interstitial B at the coincidence interface of B20 CoSi(001) with two sheets of graphene, one solute atom per 0.77 nm², matched at 4:15 surface cells, rotated by 15°, graphene strained by 0.8% and -3%; RPBE+D4 (remark: not checked against measurements; an idealized interface, with no sites tried inside the graphene; the interface was relaxed in a higher electronic state); minimum segregation energy over all sites, referenced to an interstitial site in bulk CoSi (negative = attractive): -1.54 eV